crystal; space group; system; functional; result
MoMnNi6; P4/mmm; -; r²SCAN; "shear modulus 105 GPa; Young's modulus 271 GPa; Poisson ratio 0.29; density 9.15 g/cm³; hydrostatic bulk modulus 214 GPa; universal anisotropy index 0.58"
orthorhombic CuCo₅Hf₆; Immm; -; r²SCAN; site moments (Cu) -0.08 μB
rhombohedral NiCo₃; R3̄m; -; r²SCAN; "log moment slope with log volume 0.46; hydrostatic bulk modulus 220 GPa"
triclinic CrNa₂Cl₂F₂; P1̄; -; r2SCAN+U shifted to the HSE06 gap; "onset of direct absorption at 1 per μm 3.91 eV; calculated onset above band gap 0.13 eV; onset of direct absorption at 10 per μm 6.74 eV; direct absorption at 589 nm 0.00 per μm; efficiency of an ideal solar cell 0.5 μm thick by direct absorption 0.1 %"
orthorhombic BaSbTe₃; P2₁2₁2₁; -; r2SCAN+rVV10; "mean Bader charge (Ba) 1.38 e; mean Bader charge (Sb) 0.62 e; mean Bader charge (Te) -0.67 e"
2H-NbS₂; -; -; r2SCAN+rVV10; "interband ε2 (3 eV) 2.4; interband ε2 (5 eV) 9.1"
cubic OsFr₂Br₆; Fm3̄m; 189Os Mössbauer parameters; r2SCAN+rVV10; isomer shift against a source of ¹⁸⁹Ir (Os) 1.05 mm/s
ScPd2Zn10; Fmmm; -; r²SCAN; volume 15.2 Å³/atom